DFT results

At the DFT-PBEsol level, the point defect Ca_V in B2 VRu [#221] (1/16 substitution) shows a substitutional energy of 1.5 eV.
According to PET-OMAD-S (machine-learned potential), Zr2Ta4Mo2Si3Ge [#5] has a volume per atom of 16 A^3/atom.
At the HSEsol level, tetragonal SrHfO3 shows a calculated maximum bandgap in the neighbourhood of the Fermi energy of 5.527 eV and a calculated gap between the highest occupied and lowest unoccupied levels of 5.527 eV. In experiments on SrHfO3 (cubic perovskite, Pm-3m), the band gap is 6.1 eV.
According to HSE12s, the point defect V_Y^{×} (next to 1 Pt and 5 S) in Y5PtS4 [#139] (30-atom host supercell) has a N(E) within ~0.4 eV of E_F of 0.393 states/eV per atom.
According to DFT-PBEsol, the point defect N_O (site 2 of 4) in Na2BSO4F3 [#2] (4.17% N doping) (remark: doubtful: the cell isn't fully relaxed) has a total magnetic moment per cell of 1 μ_B and a max. atomic spin moment m_s of 0.479 μ_B.
According to hybrid DFT (HSE06), the (010) surface of Fr2Na3I5 [C2/m] (7.4 Å film) has a calculated energy band gap of 3.7 eV.
At the PET-OMAD-S (machine-learned potential) level, Zn substituting for Au in Nb3Au2 [I4/mmm] (1 in 10) shows a substitutional energy of 0.2 eV.
According to SevenNet-0 (machine-learned potential), the point defect N_C (site 2 of 8) in Hf3Ta4NbC8 [#8] (1/24 substitution) has a substitutional energy of -1.4 eV.
At the hybrid DFT (HSE06) level, In5Al2SiSb6 [P1] (close pair) (remark: doubtful: it includes the strain energy of another functional's geometry) shows a defect–defect interaction energy (negative if attractive) of 0.147 eV.
At the DFT-PBEsol level, La2YScO6 [#146] shows a bulk elastic modulus of 130 GPa.
At the HSE12 level, a (001)-oriented slab of CaIn2Ir4Sn4 (≈14-Å-thick layer with the outermost Sn substituted by Ge, indices in the ordered crystal's lattice basis) shows a calculated energy band gap of 0.0 eV.
According to DFT-PBEsol, HfMoN [#156] has a N(E) within ~0.4 eV of E_F of 0.341 states/eV per atom.
According to DFT (r2SCAN), Co3Pt5 [#65] has an a-axis lattice constant of 7.615 Å, a cell length b of 7.708 Å and a c of 3.818 Å.
According to DFT (r2SCAN), Cs3RbSn4Bi4 [#8] has a CsSnBi–RbSnBi mixing energy (P63mc endmembers as reference) of 1.102 meV atom⁻¹.
At the hybrid DFT (HSE06) level, the point defect Mn_Zr in Zr3Ta2Ge3 [#193] (1/12 substitution) shows a N(E) within ~0.4 eV of E_F of 0.395 states/eV per atom, a degree of spin polarisation around E_F of 2.23 %, a total magnetic moment per cell of 4.954 μ_B and a max. atomic spin moment m_s of 4.334 μ_B.
According to DFT-PBEsol, the point defect Au_Ir (site 3 of 5) in Ir5Co9 [#156] (6.67% Au doping) has a N(E) within ~0.4 eV of E_F of 1.194 states/eV per atom, a degree of spin polarisation around E_F of -11.27 %, a total magnetic moment per cell of 46.63 μ_B and a max. atomic spin moment m_s of 1.759 μ_B.
At the DFT-PBEsol level, the point defect Pd_Al^{×} (4-fold site) in LaPd2Al2 [#129] (30-atom supercell, referenced to the pure elements) shows an E_f of 0.6 eV.
At the DFT-PBEsol level, the La2BiTe (11-20) surface [#166] (thickness t = 4.6 Å) shows a γ_surf of 0.8 J/m2.
At the hybrid DFT (HSE06) level, the CoAg2Cu3 (11-20) surface [#164] (thickness t = 8.0 Å) (remark: doubtful: the cells may be in different spin or electronic states, so their differences needn't come from the stated change) shows a net magnetic moment μ of 0.3 μB/atom.
According to DFT (LDA), a (001) film of Sc3BiTe2 (about 12 Å thick (on the ordered crystal's own axes)) has a calculated energy band gap of 0.0 eV.
At the DFT-PBEsol level, O substituting for N (site 3 of 3) in Ti4CrN5 [R-3m] (20% O) shows a N(E) within ~0.4 eV of E_F of 0.482 states/eV per atom, a degree of spin polarisation around E_F of 9.66 %, a total magnetic moment per cell of 2.539 μ_B and a max. atomic spin moment m_s of 2.133 μ_B.
According to DD-RSH-CAM, Cd3ZnSe2Te2 [#25] has a calculated maximum bandgap in the neighbourhood of the Fermi energy of 1.632 eV and a calculated gap between the highest occupied and lowest unoccupied levels of 1.632 eV.
At the hybrid DFT (HSE06) level, the (10-10) surface of ScPdP [P-62m] (17.0 Å film) shows an E_vac − E_F of 2.7 eV.
At the DFT-PBEsol level, the point defect Ga_Si (5-fold site) in Y2NbIr4Si3 [#115] (1/12 substitution) shows a N(E) within ~0.4 eV of E_F of 0.561 states/eV per atom.
At the DFT-PBEsol level, the (100) surface of NpIr2Si2 [P4/nmm] (6.1 Å film) (remark: not the ground state) shows an E_vac − E_F of 4.3 eV.
According to hybrid DFT (HSE06), the (10-10) surface of VMoSi [P-62m] (5.7 Å film) has an E_vac − E_F of 4.8 eV.
At the SevenNet-l3i5 (machine-learned potential) level, the Zr2GaN (11-20) surface [#160] (thickness t = 6.4 Å) (remark: doubtful) shows a γ_surf of 1.2 J/m2.
At the optB88-vdW level, the point defect Nb_Ga in delafossite CuGaO2 [#166] (25% Nb doping) (remark: doubtful: the moment doesn't fit the electron count, so bands are partly filled on this k-mesh) shows a total magnetic moment per cell of 1.44 μ_B and a max. atomic spin moment m_s of 1.095 μ_B.
At the DFT-PBEsol level, the Hf3Te (110) surface [#82] (thickness t = 7.9 Å) shows a N(E) within ~0.2 eV of E_F of 0.919 states/eV per atom.
At the HISS+SOC level, Cd4Hg3Se2Te5 [#1] shows a calculated maximum bandgap in the neighbourhood of the Fermi energy of 0.646 eV and a calculated gap between the highest occupied and lowest unoccupied levels of 0.646 eV.
At the SCAN+rVV10 level, ScPd6Pb2 [P-62m] shows a volume per atom of 17 A^3/atom.
At the vdW-DF2 level, the (100) surface of V2GeO6 [C2/m] (20.6 Å film) shows a net magnetic moment μ of 0.2 μB/atom.